{"compound": "C2N4O4Te3", "space_group": "C2/c", "system": "+3% uniaxial deformation along [100]", "method": "rVV10", "strain energy [meV per atom]": 1.579, "uniaxial stress (tension positive) [GPa]": 0.970}
{"compound": "Pd5Ag4", "space_group": "I4/mmm", "method": "r2SCAN", "reflectivity R(λ = 589 nm) [%]": 60.79, "refractive index at a wavelength of 589 nm": 2.183, "optical constant k at λ = 589 nm": 3.484, "optical constant k at λ = 193 nm": 1.386}
{"compound": "Ag2CuS2", "space_group": "P2_1/c", "system": "at 16 GPa", "method": "r2SCAN", "density of electronic states g(E) within roughly 0.2 eV on either side of the Fermi level [states/eV per atom]": 0.324}
{"compound": "ordered RbZnP0.5As0.5", "space_group": "P3m1", "method": "PET-MAD-S 1.6 (machine-learned potential)", "remark": "without LO-TO splitting", "highest Γ-point phonon frequency [1/cm]": 279}
{"compound": "ScGaAl2O6", "space_group": "P-3m1", "system": "in the unit cell of ScInAl2O6", "method": "r2SCAN", "remark": "doubtful", "hole effective mass (harmonic mean over directions) [m_0]": 0.901}
{"compound": "Fe6In2SnPb3", "space_group": "Imm2", "system": "at 3 GPa", "method": "r2SCAN", "remark": "not the ground state", "cell parameter a [Å]": 5.337, "lattice constant b [Å]": 9.134, "unit-cell parameter c [Å]": 9.253, "volumetric mass density [g cm⁻³]": 9.608, "average nearest-neighbor distance ⟨dNN⟩ [Å]": 2.670, "shortest In–neighbor distance in the first coordination shell [Å]": 2.669}
{"compound": "Sc3Ga2N5", "space_group": "I-4m2", "method": "PET-MAD-S 1.6 (machine-learned potential)", "volume [Å3/atom]": 13}
{"compound": "Ni3Ag2IrCu9", "space_group": "Cm", "method": "PBEsol", "magnetic moment [μ_B/atom]": 0.1}
{"compound": "NaBaTiBiO6", "space_group": "F-43m", "method": "mBJ", "remark": "doubtful", "hole effective mass (harmonic mean over directions) [m_0]": 1.641}
{"compound": "Rh3GaC", "space_group": "Pm-3m", "method": "HSE06", "aggregate compressional wave velocity VP [km s⁻¹]": 6.015, "transverse elastic wave velocity in the polycrystal [km s⁻¹]": 2.948, "elastic Debye temperature θD [K]": 422.1}
{"compound": "A-site-ordered perovskite SrCu3Sn4O12", "method": "r2SCAN", "magnetic moment [μ_B/atom]": 0.1}
{"compound": "ZrHfSi", "space_group": "I4/mmm", "system": "on the lattice of ZrTiSi", "method": "r2SCAN", "elastic stiffness coefficient c33 [GPa]": 383.4, "elastic stiffness coefficient c44 [GPa]": 94.73, "Hill-averaged Poisson ratio": 0.300}
{"compound": "Cs2Sc2As2O", "space_group": "I4/mmm", "method": "HSE06", "calculated energy band gap [eV]": 0.7}
{"compound": "Ta8Re", "space_group": "I4/mmm", "method": "SevenNet-l3i5 (machine-learned potential)", "shear modulus (VRH average) [GPa]": 27.01, "VRH-averaged elastic modulus E [GPa]": 77.78, "elastic stiffness coefficient c11 [GPa]": 258.0, "elastic stiffness coefficient c12 [GPa]": 192.8, "elastic stiffness coefficient c13 [GPa]": 196.3, "elastic stiffness coefficient c33 [GPa]": 258.8}
{"compound": "LaNiO3", "space_group": "Pm-3m", "method": "PBEsol", "ΔHf [eV atom⁻¹]": -2.2}
{"compound": "Cs2RbIrF6", "space_group": "I4/m", "method": "PBEsol", "volumetric mass density [g cm⁻³]": 5.547, "average nearest-neighbor distance ⟨dNN⟩ [Å]": 2.294, "cell parameter a [Å]": 6.516, "unit-cell parameter c [Å]": 9.271, "average nearest-neighbor distance at the 6-coordinate Ir site [Å]": 2.012}